Simulation summary

With r2SCAN+rVV10, we obtain for C8H4Cu2IN5 (C2/c) a volume of 12.3 Å³/atom. Calculations on I8 K6 Yb1 (#225) with r2SCAN+rVV10 yield a volume of 44.8 Å³/atom. With r2SCAN meta-GGA, we obtain for CaMg2Cu (P4/nmm) a volume of 23.3 Å³/atom. Calculations on Ca1 Ge4 Ir4 Y1 (#123) with r2SCAN meta-GGA yield a volume of 17.7 Å³/atom. Calculations on F6 K1 Rb3 (#12) with r2SCAN meta-GGA yield a volume of 22.8 Å³/atom. With r2SCAN+rVV10, we obtain for Cs3Sm2TmSe6 (C2/m) a volume of 32.4 Å³/atom. With r2SCAN meta-GGA, we obtain for K2Nd(NO3)5·2H2O (#43) a volume of 12.6 Å³/atom. Calculations on CoUS3 (Pnma) with r2SCAN meta-GGA yield a volume of 18.0 Å³/atom.